Sb₂Te₃, 2D sheet, biaxial strain ε_∥ = -1%
functional: GGA-PBE
mean NN distance: 3.042 Å
distance between the outermost atomic planes: 7.483 Å
shortest Sb–X distance (X in the first shell): 3.007 Å
first-shell Sb bond distance (max.): 3.185 Å

Ni2PdSn (Fm-3m), on the lattice of Ni2CuSn
functional: GGA-PBEsol
mean NN distance: 2.554 Å
mean Pd-site bond distance (CN = 8): 2.554 Å